According to DFT-PBEsol, orthorhombic Ni3Al (Pmmn, orthorhombic) has a near-Fermi-level density of states (DOS, window half-width ≈ 0.2 eV) of 1.235 states/eV per atom.
At the PET-OMat-S (machine-learned potential) level, monoclinic MgCd2STeSe (C2/c, monoclinic) (remark: doubtful: the cell and its end members may not have kept one structure) shows a mixing energy relative to MgCd2SSe2 and MgCd2STe2 in the Immm structure of 6.026 meV/atom.
According to hybrid DFT (HSE06), the (001) surface of Ni2Al5 (C2/c) (6.6 Å film) has a near-Fermi-level density of states (DOS, window half-width ≈ 0.2 eV) of 0.318 states/eV per atom.
According to DFT (LDA), Si substituting for Ga (site 1 of 3) in a sheet of InGa3Se4 (16.7% Si) (remark: doubtful) has a work function φ of 4.05 eV.
At the hybrid DFT (HSE06) level, Sb replacing S (6-fold site) in monoclinic CsAgS3 (C2/c, monoclinic) (1 in 24) shows a theoretical widest gap in the density of states around E_F of 1.340 eV, a theoretical gap between the highest occupied and lowest unoccupied levels of 1.340 eV, a M_tot per cell of 1 μB and a max. atomic spin moment m_s of 0.244 μB.
At the hybrid DFT (HSE06) level, Lu replacing Sc in orthorhombic CsSc2F7 (Cmmm, orthorhombic) (1 in 8) shows a lattice parameter a of 6.584 Å, a unit-cell parameter b of 11.20 Å, a length of lattice vector c of 4.146 Å, a ⟨d⟩ from the doped site to its 7 NNs of 2.186 Å and a ΔV_atom/V_atom of 1.776 %.
According to DFT-PBEsol, the (100) surface of tetragonal Pt4Ni3Ga (I4/mmm, tetragonal) (7.7 Å film) has a near-Fermi-level density of states (DOS, window half-width ≈ 0.2 eV) of 1.366 states/eV per atom, a spin polarization near the Fermi level of -38.36 % and a max. atomic spin moment m_s of 0.674 μB.
At the hybrid DFT (HSE06) level, Pd substituting for Al in CuAlTe2 (I-42d) (1 in 8) shows a theoretical widest gap in the density of states around E_F of 1.507 eV and a theoretical gap between the highest occupied and lowest unoccupied levels of 0.000 eV. Measurements on undoped CuAlTe2 (chalcopyrite, I-42d) find a band gap of 2.06 eV (300 K).
At the HISS level, a thin (001)-oriented layer of Y5InTe4 (about 9 Å thick (on the ordered crystal's own axes)) shows a near-Fermi-level density of states (DOS, window half-width ≈ 0.2 eV) of 0.305 states/eV per atom.
According to HISS+SOC, SbP (P-1) has a near-Fermi-level density of states (DOS, window half-width ≈ 0.2 eV) of 0.132 states/eV per atom.
According to hybrid DFT (HSE06), triclinic Ag2Zn2AlGaTe6 (P1, triclinic) has a mean bond length at the Al site for 4-fold coordination of 2.643 Å.
According to DFT-PBEsol, the (100) surface of triclinic HgTl4S2 (P-1, triclinic) (7.8 Å film) has an ionization energy of 4.11 eV.
At the DFT (r2SCAN) level, the (100) surface of Sc2As (P4/nmm) (11.8 Å film) shows a near-Fermi-level density of states (DOS, window half-width ≈ 0.2 eV) of 1.014 states/eV per atom.
According to DFT-PBEsol, tetragonal SrPdAuSi2 (I-4m2, tetragonal) has a theoretical electronic band gap of 0.00 eV.
According to DFT (r2SCAN), the (101) surface of tetragonal PtIn2 (I4/mcm, tetragonal) (4.2 Å film) has a work function φ of 4.39 eV.
According to PET-OMat-S (machine-learned potential), C substituting for N (site 2 of 3) in ScIn5N6 (P31m) (1 in 18) has a ΔE_sub of 3.05 eV.